Calculated properties

| Compound | Symmetry | Method | Heat of formation [eV/atom] | lab value |
|---|---|---|---|---|
| triclinic Sr$_{7}$CuW$_{16}$O$_{48}$ | P1 | r2SCAN+U | -2.37 | - |
| Mg3N2 | P-3m1 | r²SCAN | -0.79 | Mg3N2 (Ia-3): formation enthalpy = -461.2 kJ/mol (298 K) |
| AgZn2O(BO3) | P21/c | r²SCAN | -1.60 | - |
| orthorhombic YRhSi | Pnma | r²SCAN | -1.11 | - |
| tetragonal ZrNb$_{2}$Al$_{4}$ | I4/mmm | r²SCAN | -0.47 | - |
| orthorhombic WFeP | Pnma | r²SCAN | -0.28 | - |
| monoclinic Gd$_{2}$HfB$_{4}$ | C2/m | r²SCAN | -0.66 | - |
| Ho3GaO6 | Cmc21 | r²SCAN | -3.48 | - |
| monoclinic Ba$_{2}$Bi$_{2}$O$_{2}$Te$_{3}$ | C2/m | HSE06+D3 | -1.52 | - |
| 1T''-NbTe$_{2}$ | - | r2SCAN+D4 | -0.55 | - |
| monoclinic Ca$_{2}$Pt$_{2}$Sb | C2/c | r²SCAN | -1.07 | - |
| NiAs-type FeSb | P63/mmc | r²SCAN | 0.09 | formation enthalpy = -10 kJ/mol, or -0.0518 eV/atom (298 K) |
| tetragonal MgHfIn$_{2}$ | P4/mmm | r²SCAN | -0.22 | - |
| orthorhombic MgHf$_{2}$N | Cmcm | r²SCAN | -0.91 | - |
| hexagonal Co$_{3}$Si | P6$_{3}$/mmc | r²SCAN | -0.14 | - |
| Li4MnW3O12 | P2 | r2SCAN+U | -2.28 | - |